Simulation summary

Q: What does HSE06-D3(BJ)//r²SCAN+rVV10 give for the reaction O-H* + Ru(acac)3 → O-Ru(acac)2* + Hacac (Ru(acac)3 = tris(acetylacetonato)ruthenium) at a full inhibitor layer of (dimethylamino)trimethylsilane (bound by SiMe3(NMe2) + H* → SiC3H9* + C2H7N; 0.7 per nm²) on methylated a-SiO₂ representing SiOCH, with surface densities of 2.8 nm⁻² for Si-CH₃ and 1.4 nm⁻² for OH (slab cell with a surface area of 1.45 nm²) (remark: not checked against measurements; an unconfirmed saddle; one patch of a glass that a learned potential made; the slab may have a lower form)?
A: The transition-state energy referenced to the reactants at infinite separation is 0.61 eV.